According to r2SCAN+rVV10, CsSi3As3 (space group Pbam) has a mean Bader charge (Cs) of 0.76 e, a mean Bader charge (Si) of 0.80 e and a mean Bader charge (As) of -1.06 e.

According to r2SCAN, NiPdAuIn (space group Pmmm) has a mean Bader charge (Ni) of 0.07 e, a mean Bader charge (Pd) of -0.33 e, a mean Bader charge (Au) of -0.55 e and a mean Bader charge (In) of 0.81 e.